Calculated properties

Crystal	Case	Method	Remark	Result
an O vacancy with added 2 H near the interface of orthorhombic Hf0.5Zr0.5O2(100) on amorphous SiO2	1.9 Å into the amorphous SiO2 from interface 1	TASK	one site in one model; a metastable level in HSE06; the passivant doesn't stay bonded at the defect; the same calculation in HSE06 missed its lab check	(+2/+1) charge transition level above the VBM of orthorhombic Hf0.5Zr0.5O2 5.04 eV; (+1/0) charge transition level above the VBM of orthorhombic Hf0.5Zr0.5O2 0.66 eV; (0/-1) charge transition level above the VBM of orthorhombic Hf0.5Zr0.5O2 5.00 eV; (-1/-2) charge transition level above the VBM of orthorhombic Hf0.5Zr0.5O2 3.65 eV
O vacancy near the interface of orthorhombic Hf0.5Zr0.5O2(100) on amorphous Al2O3	within non-crystalline Al2O3, 0.0 Å from interface no. 1	HISS	one site in one model; a lower structure may be missing; the same calculation in HSE06 missed its lab check	(+2/+1) charge transition level above the VBM of orthorhombic Hf0.5Zr0.5O2 4.88 eV